First-principles data

According to r²SCAN, Sc6Ti21C26 (Fm-3m) has a shear modulus of 159 GPa and a Young's modulus of 387 GPa.

At the r²SCAN level, Sc2C (#164) shows a shear modulus of 35 GPa and a Young's modulus of 91 GPa.

At the r²SCAN level, Yb4Al2Sb2Se3 (R-3m) shows a shear modulus of 36 GPa and a Young's modulus of 88 GPa.

According to r²SCAN, WEr4N4 (#129) has a shear modulus of 140 GPa and a Young's modulus of 339 GPa.

At the r²SCAN level, Li3N (P6/mmm) shows a shear modulus of 37 GPa and a Young's modulus of 90 GPa.

At the r2SCAN+rVV10 level, Ag2Nb2MoO8F2 (Aem2) shows a shear modulus of 32 GPa and a Young's modulus of 83 GPa.

At the r²SCAN level, PtHf3B4 (#187) shows a shear modulus of 120 GPa and a Young's modulus of 306 GPa.

According to r²SCAN, Si2Sb2H7 (#2) has a shear modulus of 3 GPa and a Young's modulus of 6 GPa.

At the r²SCAN level, gamma''-Ni3Nb shows a shear modulus of 96 GPa and a Young's modulus of 254 GPa.

According to r²SCAN, VBO4 (#14) has a shear modulus of 18 GPa and a Young's modulus of 28 GPa.

According to r2SCAN+rVV10, VSb3O22S4 (#1) has a shear modulus of 42 GPa and a Young's modulus of 96 GPa.

According to r²SCAN, Cr3Ta3N (#227) has a shear modulus of 141 GPa and a Young's modulus of 358 GPa.

At the r2SCAN+rVV10 level, AlGa2S4 (#166) shows a shear modulus of 23 GPa and a Young's modulus of 59 GPa.

Experiment gives Cr2O3 (R-3c) a Young's modulus of 283 GPa (bulk oxide). Experiment gives Cr2O3 (eskolaite, R-3c) a shear modulus of 123.2 GPa (single crystal, 298 K, isotropic average). At the r²SCAN level, Cr2O3 (#60) shows a shear modulus of 124 GPa and a Young's modulus of 317 GPa.

At the r²SCAN level, Al5Cu2Ni3 (#166) shows a shear modulus of 72 GPa and a Young's modulus of 187 GPa.

At the r²SCAN level, Ti9Hf3Na4N16 (#6) shows a shear modulus of 117 GPa and a Young's modulus of 287 GPa.

According to r²SCAN, Ti2ScCuN4 (#164) has a shear modulus of 66 GPa and a Young's modulus of 179 GPa.

At the r²SCAN level, Zr2Sc6N7 (#225) shows a shear modulus of 152 GPa and a Young's modulus of 365 GPa.

According to r²SCAN, Zr8O3N2 (#12) has a shear modulus of 104 GPa and a Young's modulus of 262 GPa.

According to PBEsol, ZrCr4N5 (#87) has a shear modulus of 129 GPa and a Young's modulus of 334 GPa.

At the r2SCAN+U level, Mn8BeCa7Te8O48 (#1) shows a shear modulus of 57 GPa and a Young's modulus of 145 GPa.

According to r²SCAN, HfTiW4Au2 (Pmma) has a shear modulus of 97 GPa and a Young's modulus of 254 GPa.

At the r2SCAN+rVV10 level, Tl2Se (#194) shows a shear modulus of 9 GPa and a Young's modulus of 24 GPa.

At the r²SCAN level, Al4Ge3O12 (#18) shows a shear modulus of 112 GPa and a Young's modulus of 277 GPa.